compound, symmetry, case, method, remark, formation energy [eV]
Hf₅ZrN₆, #10, "neutral N self-interstitial (Nᵢ), 24-atom cell, from the pure elements", PET-MAD-S 1.6 (machine-learned potential), -, 3.23
Ga3AlP4, P3m1, "neutral P vacancy (site 2 of 4), 32-atom cell, from the pure elements", PBE, -, 3.07
In₂GaAlO₆, #187, "neutral Ga on the In site (Ga_In), 30-atom cell, from the pure elements", PBEsol, -, -0.43
HfSSe, -, "neutral Hf vacancy (V_Hf) (next to 4 S and 2 Se) in a sheet, 27-atom cell, from the pure elements", PET-OMat-S (machine-learned potential), -, 6.81
LaTiGe₂, #63, "neutral La on the Ti site (La_Ti), 32-atom cell, from the pure elements", PET-MAD-S 1.6 (machine-learned potential), -, 1.43
NaNCO, #160, "neutral Na vacancy (V_Na), 52-atom cell, from the pure elements", MACE-MPA-0 (machine-learned potential), -, 2.72
Hf₂TiCN₂, #44, "neutral Ti on the Hf site (Ti_Hf) (site 2 of 2), 30-atom cell, from the pure elements", PBE, -, 0.15
GaS, #166, "neutral S self-interstitial (Sᵢ), 28-atom cell, S-rich", PET-MAD-S 1.6+D3(BJ) (machine-learned potential), -, 2.00
HfMoAs₂, #44, "neutral Mo on the As site (Mo_As) (next to 2 Hf and 4 Mo), 36-atom cell, from the pure elements", WC, doubtful: it includes the strain energy of another functional's geometry, 3.08
Sc₂In₂AlN₅, #44, "neutral N vacancy (V_N) (site 1 of 5), 30-atom cell, from the pure elements", PET-OMat-S (machine-learned potential), -, 1.58
PbSnSTe, #160, "neutral Te vacancy (V_Te), 28-atom cell, from the pure elements", PET-OMat-S (machine-learned potential), -, 1.70
Li3Au, Fm-3m, "neutral Au vacancy, 32-atom cell, Au-rich", MACE-MPA-0 (machine-learned potential), -, 1.90
zeta-Nb₄C₃, -, "neutral N interstitial defect (Nᵢ), 28-atom cell, Nb-rich", r2SCAN, -, -2.58
TiVC₂, #166, "neutral vanadium vacancy (Vac_V), 28-atom cell, from the pure elements", PBE, -, 6.23
Li₄Co₃OF₈, #8, "neutral Co vacancy (V_Co) (site 1 of 3), 48-atom cell, from the pure elements", PBEsol, -, -0.72
Cd₄S₃Se, #25, "neutral Cd vacancy (V_Cd) (next to 4 S), 32-atom cell, from the pure elements", LDA, doubtful: it includes the strain energy of another functional's geometry, 4.12
HfZr₃O₈, #111, "neutral Zr vacancy (V_Zr) (site 1 of 2), 24-atom cell, from the pure elements", MACE-MPA-0 (machine-learned potential), -, 15.45
BaSrPt₂Sb₆, #5, "neutral Pt vacancy (V_Pt) (site 2 of 2), 30-atom cell, from the pure elements", r2SCAN, doubtful: it includes the strain energy of another functional's geometry, 0.87
Pt3Pd3GeSi2, P31m, "neutral Si vacancy, 27-atom cell, from the pure elements", r2SCAN, doubtful: it includes the strain energy of another functional's geometry, 3.06
NbMoS₂Se₂, #156, "neutral Se vacancy (V_Se) (site 1 of 4), 36-atom cell, from the pure elements", optB88-vdW, doubtful: it includes the strain energy of another functional's geometry, 2.81
Ga₂Al₂SbPAs₂, #42, "neutral P vacancy (V_P), 32-atom cell, from the pure elements", r2SCAN, -, 3.76
Mg₂ZnO₃, #11, "neutral O vacancy (V_O) (next to 5 Mg and 1 Zn), 24-atom cell, from the pure elements", PBEsol, -, 5.96
CuH, #186, "neutral Cu vacancy (V_Cu), 48-atom cell, Cu-rich", MACE-MPA-0 (machine-learned potential), -, -0.21
HgInAlTe₄, #82, "neutral Te on the In site (Te_In), 35-atom cell, from the pure elements", PBEsol, -, 2.21
SnGe4STe4, Cm, "neutral Te vacancy (site 1 of 4), 30-atom cell, from the pure elements", rev-vdW-DF2, doubtful: it includes the strain energy of another functional's geometry, 2.14
Mg₂GeO₄, #164, "neutral Mg vacancy (V_Mg) (site 2 of 2), 28-atom cell, from the pure elements", PBEsol, doubtful: it includes the strain energy of another functional's geometry, 10.18
Sc2InAl2N5, R3m, "neutral Al vacancy (site 1 of 2), 40-atom cell, from the pure elements", PBEsol, -, 7.85
Zr2IrAuSn2, R3m, "neutral Au vacancy, 24-atom cell, from the pure elements", PBEsol, -, 2.66
Sn₂GeSiO₈, #35, "neutral Sn vacancy (V_Sn) (site 1 of 2), 24-atom cell, from the pure elements", r2SCAN, doubtful: it includes the strain energy of another functional's geometry, 11.42
BiSbSe₃, -, "neutral Bi on the Se site (Bi_Se) (next to 3 Bi) in a sheet, under +1.5% of biaxial strain in its plane, 35-atom cell, from the pure elements", MACE-MPA-0 (machine-learned potential), -, 1.09
Ga3Al2P4As, Imm2, "neutral Al-on-P antisite (next to 3 Al and 1 Ga), 30-atom cell, from the pure elements", PBE, -, 3.87
YCoGa5, P4/mmm, "neutral Co vacancy, 28-atom cell, from the pure elements", PBE, -, 1.68